MoWSi3 (space group P4/nmm) | r2SCAN | formation energy: -0.37 eV/atom
ZnCaSi (space group P6_3/mmc) | PBEsol | formation energy: -0.48 eV/atom
ScOCl (space group Pmmn) | r2SCAN | formation energy: -3.27 eV/atom; vs experiment: formation enthalpy -957.3 kJ/mol (298 K)
NbS2Cl2 (space group C2/m) | r²SCAN+rVV10 | formation energy: -1.28 eV/atom
Na8SnO6 (space group R-3) | r²SCAN+rVV10 | formation energy: -1.57 eV/atom
Au3K3Sb2 (space group R-3m) | r²SCAN+rVV10 | formation energy: -0.51 eV/atom
MoBeO4 (space group P3_121) | r2SCAN | formation energy: -2.37 eV/atom
CdLi2Cl4 (space group Imma) | r²SCAN+rVV10 | formation energy: -1.82 eV/atom